F-43m GaAs(110) grown on Fd-3m MgAl2O4(110) by r2SCAN+rVV10 => ideal work of separation 1.13 J/m2, shortest interatomic distance across the interface 1.94 Å, interface dipole 1.25 eV
Pnma NiGe(001) grown on Pna2_1 CdP2(100) by r2SCAN+rVV10 (remark: this method failed a lab check: work of separation) => ideal work of separation 1.40 J/m2
Pt3Nb on amorphous ZrO2 by r2SCAN meta-GGA (remark: a learned potential made the glass; this method failed a lab check: effective work function on HfO₂) => EWF 4.64 eV
a-Al2O3 covered by Ni3Au by r2SCAN with HSE06 band edges (remark: a learned potential made the glass; doubtful) => p-type Schottky barrier 3.84 eV
Fm-3m CaF2(110) grown on Fd-3m Si(110), fit 2 by r2SCAN+rVV10 => ideal work of separation 0.898 J/m2, shortest interatomic distance across the interface 1.79 Å, interface dipole -3.40 eV
trigonal CdZn4S5 (P3m1, No. 156) by r2SCAN meta-GGA => ΔH_f -0.93 eV per atom
Fm-3m BaF2(111)/P-3m1 BaMg2P2(0001) by r2SCAN+rVV10 with HSE06 band edges => valence band step from BaMg2P2 to BaF2 -5.84 eV, conduction band step from BaMg2P2 to BaF2 1.24 eV
I41/amd Sn(110) on Cmcm LaRh(010) by r2SCAN+rVV10 => ideal work of separation 1.97 J/m2, shortest interatomic distance across the interface 2.67 Å, contact potential difference Φ(Sn) − Φ(LaRh) 1.66 eV